First-principles data

Compound & Space group & System & Theory & Result \\
\hline
WC & P-6m2 & B trapped at a vacancy of W, B next to 2 C & r²SCAN & Bader charge on B 1.14 e; Bader atomic volume of boron 5.0 Å^3 \\
cubic BN & F-43m, No. 216 & complex of N-site S and a B monovacancy, charge -2, atom: B with 3 N at 1.55 to 1.56 Å and 1 S at 1.79 Å, 1.8 Å from the defect & r²SCAN & net Bader charge on B in the ground state 2.08 e; change in B Bader charge relative to the perfect crystal -0.11 e \\